Simulation summary

| crystal | symmetry | case | functional | remark | lowest plasmon resonance energy (max-conductivity or avg. polarization) [eV] |
|---|---|---|---|---|---|
| Sc2AsS | R-3m | wavelength: 633, thickness: 10 | r2SCAN, for the best-conducting or the mean polarisation | above a zero of ε1 at 1.47 eV that is too damped to count | 18.64 |